Calculated properties

Task: estimate the r2SCAN+rVV10 result for the Ir(001)/w-AlN(0001)/Ir(001) capacitor in short circuit (8 cation planes thick, fcc Ir strained to fit the film, abrupt single-domain model, at the interface that the polarization points toward) (remark: not checked against measurements).
Answer: area-normalised count of contacts from film aluminum to electrode iridium 17.2 per nm², min. contact length (film Al to electrode Ir) 2.54 Å and average contact length d_avg from aluminum in the film to iridium in the electrode 2.70 Å

Q: What does r2SCAN+rVV10 give for a shorted capacitor of wurtzite AlN (0001) between IrAl(110) electrodes (8 cation planes thick, CsCl-type IrAl strained to fit the film, abrupt single-domain model, at the interface that the polarization points toward) (remark: not checked against measurements; the electrode is strained by up to 5.8%)?
A: The area-normalised count of contacts from film aluminum to electrode iridium is 12.0 per nm², the min. contact length (film Al to electrode Ir) is 2.52 Å, the average contact length d_avg from aluminum in the film to iridium in the electrode is 2.79 Å, the Al–Al contact density across the film/electrode interface is 4.8 per nm², the shortest Al(film)–Al(electrode) distance is 2.74 Å and the avg. film-to-electrode Al–Al contact length is 2.80 Å.